Computed values

At the r2SCAN+rVV10 shifted to the HSE06 gap level, C3H10Cl2N2Pd (space group #57) shows a n_a(589 nm) of 1.84, a RI at 589 nm (along b) of 1.71 and a real part of the refractive index for E ∥ c at 589 nm of 1.84.